First-principles data

## clean Ru(101̄0) surface, surface Ru atom (bonded to 12 Ru; 2.2 Å below the surface's top heavy atom; one of 8 alike)
r2SCAN+rVV10 results
shortest bond length Ru-Ru: 2.59 Å
longest bond length Ru-Ru: 2.72 Å